First-principles data

gas-phase abstraction Co(N,N,N',N'-tetramethylethylenediamine)Cl2 + O → Co(CH3N(CH2)CH2CH2N(CH3)CH3)Cl2 + OH, tmeda: tetramethylethylenediamine by ωB97M-V//ωB97X-D3(BJ) (remark: this method missed its lab check on activation energies; a far lower saddle may exist) -> activation enthalpy at 298 K (from separated reactants, quartet path) -50.3 kJ/mol
In-Zn-O in the amorphous phase (In:Zn at. ratio 1:5), O atom (bonded to 4 Zn; 2.60 Å from the defect) at interstitial H (charge -1; as H on metal; nearest metals Zn at 1.7 Å, Zn at 1.7 Å, Zn at 1.7 Å, Zn at 3.3 Å and Zn at 3.4 Å) by HSE06 on r2SCAN geometries (remark: such values missed their lab check; a learned potential made the glass; usually not the lowest form at this charge) -> quadrupole coupling C_Q of ¹⁷O 2.73 MHz
amorphous In-Zn oxide (In:Zn = 2:1), In atom (bonded to 6 O; 3.31 Å from the defect) at an O vacancy (charge 0; the missing O was bonded to 1 In and 3 Zn; nearest metals Zn at 1.9 Å, In at 2.2 Å, Zn at 2.3 Å, Zn at 2.3 Å and In at 3.3 Å) by HSE06 on r2SCAN geometries (remark: such values missed their lab check, which had only other elements; a learned potential made the glass; includes a lasting rearrangement of the glass) -> quadrupole coupling C_Q of ¹¹⁵In 185 MHz
the reaction Ru(C6H6)(tmm)* → Ru(CH2C(CH)CH2)(C6H6)* + H* on Ru(0001) precovered with 10.1 O per nm², 1.59 nm² cell, tmm: trimethylenemethane by r2SCAN+rVV10//rev-vdW-DF2 (remark: the same calculation in rev-vdW-DF2 missed its lab check on clean surfaces' barriers) -> activation barrier from the adsorbed reactant 1.14 eV, energy of the transition state less that on the clean surface, both relative to the gas 1.19 eV
short-circuited TiN(111)/Pca2_1-Hf0.5Zr0.5O2(001)/TiN(111) heterostructure with each electrode terminated by its Ti plane, single-domain ordered alloy with 8 cation layers, abrupt contacts to rock-salt TiN strained to the film's lattice, zero of polarization at cubic fluorite, polarized away from the top contact, where 1/2 H is added per outermost cation by spin-polarized r2SCAN+rVV10 on geometries relaxed without spin (remark: the same calculation in HSE06 missed its lab check; the film became distorted at an interface) -> electron barrier (interface that the polarization points away from) 0.95 eV, electron barrier (interface that the polarization points toward) 0.40 eV, hole barrier (interface that the polarization points away from) 3.63 eV, hole barrier (interface that the polarization points toward) 4.18 eV
(Na, F) co-substituted perovskite SrHfO3 (1 Na on Sr sites and 1 F on O sites per 8 formula units), configuration: lowest-energy found, stress: none, space group: Pm, axes: pseudocubic (a ≤ b ≤ c) by PBEsol on r2SCAN+rVV10 geometries (remark: this method missed its lab check) -> optical permittivity along a 4.36, optical permittivity along b 4.23, optical permittivity along c 4.35
hexagonal tantalum nitride (P-62m, hexagonal), point defect W_i by PBEsol on r2SCAN geometries (remark: not checked against measurements; may not be converged with the cell's size) -> solution energy (against bulk W) 10.20 eV
MoO2Br2 adsorbed on Si-terminated Mo3Si(110) precovered with 7.4 Cl per nm², periodic surface cell of 1.35 square nanometres by RPBE//rev-vdW-DF2 (remark: the same calculation in rev-vdW-DF2 missed its lab check on clean surfaces; the layer rearranges into a higher form than its reference, and a lower one may exist; it may split as it lands; it binds differently on the clean surface) -> change in adsorption energy from the clean surface (positive if weaker) 1.39 eV
single W adatom on the Mo_0.75Pb_0.25 top layer of Mo(110) by transition-state theory on r2SCAN+rVV10 (remark: not checked against measurements; the adatom is metastable, as it's lower once it enters or rearranges the surface; the added element's arrangement is assumed; the prefactor is assumed, and may be tenfold off) -> rate per path of exchange with a surface atom (25 °C) 2.1e-16 s⁻¹, rate per path of exchange with a surface atom (100 °C) 9.7e-11 s⁻¹, rate per path of exchange with a surface atom (250 °C) 0.00027 s⁻¹, rate per path of exchange with a surface atom (400 °C) 1.0 s⁻¹
amorphous HfO2/amorphous SiO2 stack sandwiched between TiN(001) electrodes with 1.7 additional oxygen atoms/nm², interstitial H (4.0 Å into the amorphous HfO2 from the electrode's outer plane; nearest its centre are H at 0.0 Å, Hf at 1.9 Å and Hf at 1.9 Å) in a stack by PBEsol on r2SCAN geometries (remark: atoms' shifts narrowly missed their lab check; one small model of the interface; the stack has a lower, rebuilt form; includes a wider rearrangement of the stack) -> initial-state O 1s binding-energy shift caused by the defect (one atom 3.4 Å from the defect's centre, the lower in value of 2 sorts there) -0.20 eV, initial-state O 1s binding-energy shift caused by the defect (one atom 3.4 Å from the defect's centre, the higher in value of 2 sorts there) -0.04 eV, initial-state O 1s binding-energy shift caused by the defect (one atom 3.5 Å from the defect's centre) -0.13 eV, initial-state Hf 4f binding-energy shift caused by the defect (one atom 3.5 Å from the defect's centre) 0.06 eV
sapphire (alumina), point defect Rh_Al, charge -2, spin 1, about C3 symmetry, nucleus: O with 4 Al at 1.84 to 2.00 Å, 4.83 Å from the atom with the most spin, mean of 3 alike by r2SCAN on HSE06 geometries -> quadrupole coupling eQVzz/h of ¹⁷O 2.93 MHz, net spin on the atom (in its Voronoi cell) 0.003 electrons
VN (P-6m2), Fe on N's site, rich limits set by the pure elements or spontaneous vacancies, ignoring other compounds by RPBE on r2SCAN geometries (remark: not checked against measurements) -> solution energy (V-rich, Fe from bulk Fe) 5.12 eV, solution energy (N-rich, Fe from bulk Fe) 7.07 eV
Ge(111) with one H on each top Ge atom, etch step (*Ge)GeI3 → *GeI + GeI2(g) (GeI2 leaving; once the site has reacted with 2 HI), in-plane supercell area: 1.25 nm2 by r2SCAN+rVV10 (remark: not checked against measurements) -> reaction energy (to the adsorbed products, before desorption) 0.26 eV
bixbyite In2O3 (Ia-3), N on O's site next to Ti on In's site, charge 0, C1 symmetry, local vibrational mode: the highest of 3, mainly a stretch of Ti-N by r2SCAN (remark: its lab check passed, but had no case like this; the structure may be metastable in r2SCAN) -> harmonic wavenumber 769 cm-1, harmonic wavenumber (¹⁵N in place of ¹⁴N at the defect's N) 749 cm-1, harmonic wavenumber (⁴⁶Ti in place of ⁴⁸Ti at a Ti 1.85 Å from the defect's N) 770 cm-1
cubic copper (Fm-3m, cubic), Ga solute atom at the (111) surface, unreconstructed vicinal (557) surface, A-type steps, terrace width 12.4 Å, one Ga per 7.6 Å of step length, relative to Ga substituting for a surface Cu atom at the terrace center by RPBE on rescaled PBEsol geometries (remark: not checked against measurements; sensitive to the k-mesh) -> site energy (in place of a step-edge Cu atom) -0.02 eV, site energy (in place of a top-layer Cu atom at the step's foot) 0.14 eV, site energy (attached to the step as an adatom, with the extra Cu atom at the bulk's energy) 0.16 eV, site energy (as an adatom on the terrace, with the extra Cu atom at the bulk's energy) 0.68 eV
adsorbate-free rutile GeO2(110), etch step COF2(g) → COF (on 1 O) + F (on 1 Ge) (COF2 breaking its C-F bond), lateral cell size: 1.07 nm² by r2SCAN+rVV10 (remark: not checked against measurements; sensitive to the slab's thickness) -> activation barrier (from the adsorbed state) 0.68 eV, transition-state energy (relative to the separated reactants) -0.18 eV, reverse barrier 1.48 eV, overall barrier (largest rise from any state to a later one) 0.68 eV
excess Pd atom in non-crystalline Ta4N, initially placed in the largest voids and relaxed, averaged over sites by r2SCAN (remark: not checked against measurements; a learned potential made the glass) -> solution energy (against bulk Pd) -0.63 eV
aluminum nitride, Ti_Al–O_N complex, charge 0, spin 1, about Cs symmetry, nucleus: Ti with 3 N at 2.06 to 2.14 Å and 1 O at 2.16 Å, part of the defect and with the most spin by DD-PBE0 on HSE06 geometries (remark: not checked against measurements) -> quadrupole coupling eQVzz/h of ⁴⁷Ti -11.5 MHz
amorphous InGaZnO_x (In/Ga/Zn molar ratio 3/2/1), no defects introduced by HSE06 on r2SCAN geometries (remark: such values missed their lab check; a learned potential made the glass) -> mean size of the quadrupole coupling C_Q of ⁶⁷Zn (highest of 8 quenched samples) 22.2 MHz, scatter (1σ) of the mean size of the quadrupole coupling C_Q of ⁶⁷Zn (over 8 quenched samples) 0.6 MHz, mean size of the quadrupole coupling C_Q of ⁷¹Ga (mean over 8 quenched samples) 16.8 MHz, mean size of the quadrupole coupling C_Q of ⁷¹Ga (lowest of 8 quenched samples) 15.0 MHz, mean size of the quadrupole coupling C_Q of ⁷¹Ga (highest of 8 quenched samples) 18.5 MHz, scatter (1σ) of the mean size of the quadrupole coupling C_Q of ⁷¹Ga (over 8 quenched samples) 1.2 MHz
Al(CH3)2Cl* → Al(CH3)Cl* + CH3* on the Al/Sc-terminated Al3Sc(111) surface with 16.4 preadsorbed Al atoms/nm², periodic surface cell of 1.16 square nanometres by harmonic transition-state theory on r2SCAN+rVV10//rev-vdW-DF2 (remark: the same calculation in rev-vdW-DF2 missed its lab check on clean surfaces' barriers; the saddle has no imaginary mode on a rigid slab; the surface itself rearranges; may be too fast, as any rise to the separated fragments isn't counted) -> log10 of the reaction probability per collision from the gas (300 °C) 0.0
BN, recoiling B atom, hexagonal BN structure, bonded to 3 N, 192-atom cell at 0 K, at r2SCAN+rVV10's lattice, kicked along [-0.54 -0.46 1 0.4], 43° from pointing at a bonded neighbour, on a line that passes 0.8 Å from the B atom 5.0 Å ahead, one trajectory after a recoil of 32.6 eV by r2SCAN molecular dynamics -> potential energy over the perfect crystal's (at 258.31 fs) 19.27 eV, potential energy over the perfect crystal's (at 384.69 fs) 16.96 eV
monoclinic gallium oxide, point defect Gd_Ga, octahedral Ga position, charge q = 0, defect density 1e20 cm⁻³, isotropic average by HSE06 (partly with r2SCAN force constants) + T-matrix and Boltzmann transport (remark: the same calculation in r2SCAN missed its lab check; probably a little high, from the phonon mesh) -> reduction of the lattice thermal conductivity at 300 K 25 %, added thermal resistivity at 300 K 20 m K/kW
Be-alloyed rock-salt MgO containing 4 Be in place of Mg per 16 formula units, one quasi-random cell, (001) film clamped to the lattice of NbN, space group P1, pseudocubic axes a ≤ b by PBEsol (remark: not checked against measurements; the rock-salt cell is far from its ideal form; includes local shifts around the defects) -> mean polar displacement of Mg along a 0.050 Å, mean polar displacement of Mg along b 0.032 Å, mean polar displacement of Mg along c 0.058 Å
one Pd atom on free-standing monolayer 1H-MoS2 with one S vacancy in the upper face, at 6% biaxial tension by RPBE on r2SCAN+rVV10 geometries (remark: the same calculation in r2SCAN+rVV10 missed its lab check) -> binding energy (at its deepest site, against the free atom, positive if bound) 3.89 eV, energy relative to the free atom (at the transition state for passing through) -1.25 eV, energy relative to an adatom on the pristine sheet (at its deepest site) -2.02 eV, energy relative to an adatom on the pristine sheet (at the transition state for passing through) 0.62 eV